formula; case; method; average in-plane stress (tensile positive) [N/m]
WMoO6; sheet, +1.5% biaxial strain in its plane; PBE; 4.140
Al4TeSe2S; sheet, +3% biaxial strain in its plane; CHGNet 0.3.0+D3(BJ) (machine-learned potential); 1.150